We ran HSE06+D3(BJ) on monoclinic HfV$_{2}$SnS$_{8}$ [P2/m, #10] (spin-polarized, FM) and found that its magnetic moment is 0.17 μB per atom.
We ran LDA on orthorhombic TaMnNi$_{5}$Rh [Pmmm, #47] and found that its magnetic moment is 0.51 μB per atom.
We ran r²SCAN on CuCrTe2 [R-3m] (at 6 GPa) (remark: doubtful: it relaxed to a cell whose proportions differ from the given one's by over 8%) and found that its magnetic moment is 0.75 μB per atom.
We ran GGA-PBEsol on cubic ErAuAg$_{4}$ [F-43m, #216] (remark: not the ground state) and found that its magnetic moment is 0.42 μB per atom.